Computed values

Task: estimate the HSE06 hybrid DFT result for B1 La1 Rh2 Zn2 (P4/mmm).
Answer: calculated bandgap energy 0.0 eV

Task: estimate the r2SCAN meta-GGA result for F6 Mo1 Sr1 (I4/m) ([110] axis strained uniaxially by +1%).
Answer: max. atomic spin moment ms 1.282 μB, strain energy Es 0.803 meV/atom and σ_uniaxial (tensile > 0) 1.171 GPa

Task: estimate the rSCAN result for S1 Sb2 Zr2 (I4/mmm).
Answer: mean atomic volume 38 Å³ per atom

Q: What does DFT-LDA give for MgRh2NiC (P4/mmm) (-0.8% biaxial strain in the (110) plane)?
A: The density of electronic states g(E) within roughly 0.2 eV on either side of the Fermi level is 0.275 states/eV per atom, the strain energy Es is 1.868 meV/atom and the average in-plane normal stress (+ tensile, − compressive) is -3.115 GPa.

Task: estimate the TM result for B5NAs4 (Imm2).
Answer: average electron effective mass 0.35 m_e

Task: estimate the r2SCAN meta-GGA result for Li2PtO3 (C2/m).
Answer: mean Pt–neighbor distance (6 nearest neighbors) 2.030 angstrom

Q: What does mTASK give for Al2 I1 Na1 S3 (Cm) (remark: doubtful)?
A: The average electron effective mass is 0.56 m_e.

Task: estimate the GGA-PBEsol result for NbSbO5 (P4/n).
Answer: mean atomic volume 13 Å³ per atom

Q: What does DFT-LDA give for Ga1 Mn1 V1 (I4mm) ([001] axis strained uniaxially by +0.75%) (remark: without LO-TO splitting)?
A: The highest Γ-point phonon frequency is 351 cm-1.

Task: estimate the PET-OMat-S (machine-learned potential) result for Li1 N1 S1 Sr2 (P4/mmm).
Answer: arithmetic mean of the Voigt and Reuss shear moduli 38.05 GPa, VRH Young's modulus 92.39 GPa, C11 132.6 GPa, C12 32.81 GPa, C13 15.57 GPa and C33 99.96 GPa

Task: estimate the GW (G0W0@HSE06) result for S5 Se1 Sn3 (P3m1) ((0001) in-plane biaxial strain of -0.75%).
Answer: calculated minimum vertical band gap 2.459 eV

Task: estimate the HSE06 hybrid DFT result for Al3 As1 Ga1 N3 (P3m1) ((0001) in-plane biaxial strain of -1.6%).
Answer: softest optical mode frequency at q = 0 (negative if unstable) 60.32 cm-1